Computed values

When Nb5Sn (Cmmm) is calculated with MACE-MPA-0 (machine-learned potential), the lowest optical phonon at the zone centre (negative if imaginary) is 84.78 cm⁻¹.